Simulation summary

When barium nickel niobium oxide (Ba$_{7}$NiNb$_{16}$O$_{48}$) (space group P1) is calculated with r2SCANh, the volume per atom is 13.8 Å3/atom.